* amorphous gallium-zinc oxide (1:1 Ga:Zn), Ga atom (bonded to 5 O; 3.37 Å from the defect) at interstitial H (charge +1; as a hydroxyl; nearest metals Zn at 2.5 Å, Ga at 2.5 Å, Zn at 2.5 Å, Zn at 2.6 Å and Ga at 2.8 Å): LAK on r2SCAN geometries (remark: such values missed their lab check; a learned potential made the glass; includes a lasting rearrangement of the glass) C_Q (e²qQ/h) of ⁷¹Ga 10.9 MHz
* O penetration TS at CoSi(100) (Co/Si-terminated), O overlayer of areal density 10.3 nm⁻² (8 atoms per cell), most weakly held atom between its optimal sites on the surface and no more than 2.15 Å beneath it, remainder left adsorbed: rev-vdW-DF2 (remark: the highest saddle may be that of a move along the surface; the saddle leads to a state with another adatom moved) frozen-host vibration frequency of the oxygen atom for the softer of its two modes transverse to the path 326 cm^-1, vibrational wavenumber of O in the frozen host (upper of two modes normal to the path) 579 cm^-1
* gaseous SnF4(NHMe2), name: (dimethylamine)tetrafluorotin: binary-encounter-Bethe (BEB) theory on G0W0 levels//ωB97X-D3(BJ) (remark: not checked against measurements) rate coefficient for ionization by electron impact (Maxwell–Boltzmann distribution, k_BT_e = 2 eV) 7e-17 m³/s, rate coefficient for ionization by electron impact (Maxwell–Boltzmann distribution, k_BT_e = 3 eV) 1e-15 m³/s, rate coefficient for ionization by electron impact (Maxwell–Boltzmann distribution, k_BT_e = 5 eV) 1.1e-14 m³/s, rate coefficient for ionization by electron impact (Maxwell–Boltzmann distribution, k_BT_e = 10 eV) 7.6e-14 m³/s
* an O vacancy in amorphous In-Mg-Zn oxide (In:Mg:Zn = 3:1:2), 11 sampled sites that can trap electrons, Fermi level at the conduction band minimum: HSE06 (relaxed in HSE06) (remark: a learned potential made the glass; not checked against measurements) fraction of sites with thermodynamically stable charge state +2 82 %, fraction of sites with thermodynamically stable charge state 0 18 %
* the gas-phase abstraction Mo(PhEt)2 + CH3 → Mo(cyclo[C(CHCH3)CHCHCHCHCH])(PhEt) + CH4, PhEt: ethylbenzene: PBE0-D3(BJ)//ωB97X-D3(BJ) (remark: the same calculation in ωB97M-V missed its lab check on transition metals' reaction enthalpies) ΔH_rxn at 298 K -74.0 kJ mol⁻¹
* aqueous conversion of [Sn(H2PO4)2(H2O)] (distorted trigonal pyramidal, singlet, ligand bound by 2 phosphoryl O, protonated at phosphoryl O ×4) to [Sn(H2PO4)2(H2O)2] (seesaw, singlet, ligand bound by 2 phosphoryl O, protonated at phosphoryl O ×4), balanced by liquid water; ligand, in any protonation state: phosphate: r2SCAN-D4/SMD//B3LYP-D4 with no outer waters (remark: not checked against measurements) ΔG⦵ at 25 °C 9.6 kJ mol⁻¹
* HfSiO4 [I41/amd], F on O's site next to Ti on Hf's site, charge 0, spin 1/2, about Cs symmetry, nucleus: Hf with 8 O at 2.11 to 2.27 Å, 3.57 Å from the atom with the most spin: HSE06 (remark: hardly checked against measurements for such a metal; the isotropic part lacks core polarization) ¹⁷⁷Hf A-tensor eigenvalue of smallest magnitude 8.42 MHz, ¹⁷⁷Hf A-tensor eigenvalue of intermediate magnitude 8.56 MHz, hafnium-177 hyperfine interaction tensor eigenvalue farthest from zero 9.81 MHz
* substitutional Zr atom in the top layer of W(110): r2SCAN+rVV10 on rescaled rev-vdW-DF2 geometries (remark: the same calculation in rev-vdW-DF2 missed its lab check on pure metals) E_sub (Zr replacing W, solid Zr and W as references) -1.26 eV, segregation energy relative to the equivalent site 4.4 Å below the surface (negative if this site is favored) -1.30 eV
* AlIn3As4 [P-43m, no. 215], Au substituting for Al (Au_Al), ordered alloy, under the most favorable growth conditions for the defect, Δμ_Au = 0 eV and Δμ_Al = -1.19 eV relative to the elemental phases: r2SCAN+rVV10 with HSE06 band edges (remark: a lower state may be missing; not checked against measurements) defect formation energy at the valence band maximum (q = 0) 1.60 eV, formation energy for E_F in the middle of the band gap 1.60 eV
* amorphous-phase Ga2O3, Ga atom (with a share of the trapped electrons; neighbours O at 1.88, 1.97, 2.08 and 2.08 Å; nearest metal Ga at 2.54 Å; 1.65 Å from the defect) at an O vacancy (charge 0; the missing O was bonded to 3 Ga; nearest metals Ga at 1.4 Å, Ga at 1.7 Å, Ga at 2.3 Å, Ga at 3.0 Å and Ga at 3.6 Å): HSE06 on r2SCAN geometries (remark: such values missed their lab check; a learned potential made the glass) C_Q (e²qQ/h) of ⁷¹Ga -28.3 MHz, quadrupolar asymmetry parameter η_Q 0.17
* free-standing (001) slab of antipolar orthorhombic (Pbca) ZrO2 with 6 cation layers, a × b × c = 10.1 × 5.3 × 5.1 Å for indexing, unterminated, 1 Ti_Zr in a 53 Å² surface cell, dopants in the sub-surface cation layer: r2SCAN on r2SCAN+rVV10 geometries (remark: not checked against measurements; includes a lasting rearrangement of the host) dopant solution energy (rutile TiO2 consumed, monoclinic ZrO2 formed) 0.251 eV per Ti, vacuum-level step change ΔΔE_vac (doped minus undoped, dopant side minus opposite side) 0.72 eV
* amorphous InGaZnO_x (In/Ga/Zn molar ratio 2/3/1), In atom (bonded to 6 O at 2.10 to 2.45 Å), quenched sample no. 6, free of defects: LAK on r2SCAN geometries (remark: such values missed their lab check, which had only other elements; a learned potential made the glass) C_Q(¹¹⁵In) -246 MHz
* 4H-silicon carbide [P63mc, no. 186], complex formed by Mg substituting for Si and Ga substituting for Si (Mg_Si–Ga_Si), 4H polytype, charge -1, spin 1, on the hexagonal site of Si and the quasi-cubic site of Si, about C1 symmetry, nucleus: Si with 4 C at 1.81 to 1.89 Å, 1.81 Å from the atom with the most spin: HSE06 (remark: the ground state is unsure; the isotropic part lacks core polarization) ²⁹Si principal hyperfine coupling constant (smallest in magnitude) 15.8 MHz, median-magnitude eigenvalue of A(²⁹Si) 16.6 MHz, silicon-29 hyperfine interaction along the principal axis of strongest coupling 17.4 MHz
* A-type lanthanum oxide, Sc substituting for La (Sc_La), charge -1, spin 1/2, about Cs symmetry, nucleus: La with 7 O at 2.32 to 2.75 Å, 3.98 Å from the atom with the most spin, mean of 2 alike: HSE06 (remark: hardly checked against measurements for such a metal; the cell is far too small for this state; the orbital term is left out, and may be large; the isotropic part lacks core polarization) A_iso(¹³⁹La) 17.6 MHz, anisotropic ¹³⁹La hyperfine coupling constant b (A∥ = a + 2b) -0.32 MHz
* hafnium carbide [Fm-3m, no. 225], Al diffusion via vacancies, substitutional on the Hf site, paired with V_Hf: RPBE on r2SCAN geometries (remark: not checked against measurements; a lower path may be missing; activation energies built on it missed their lab check) activation energy for migration in three dimensions 4.76 eV, energy of the highest solute–vacancy exchange transition state above the lowest-energy solute–vacancy pair 3.29 eV
* Ga(OH)2(H2O)-NHGa(OH)2(H2O) + 2 HF reaction (aqueous, Ga-N cleavage, GaN cluster model), 3 additional explicit water molecules, 1 M preassociated etchant, incoming ligand binds to the metal first: PBE0-D3(BJ)/SMD//B3LYP-D4 (remark: this method missed its lab check; includes the metal's uptake of water; the metal may hold too few waters; forms with a further bridge, which can be much lower, were left out) Gibbs energy of the Ga–F bond-forming transition state (TS2) at 25 °C measured from the reactants at infinite separation -13.6 kJ mol⁻¹